Zr at the (11-21)[1-100] symmetric tilt grain boundary in hcp Ru (most stable site, one solute atom per 0.84 nm²) was studied in r2SCAN meta-GGA, where its minimum Zr-Ru distance from the solute equals 2.61 Å, its Bader partial charge of the Zr impurity atom equals 1.57 e, its Hirshfeld magnetic moment of the Zr solute equals 0.00 Bohr magnetons and its Voronoi volume of the Zr solute equals 14.8 Å3.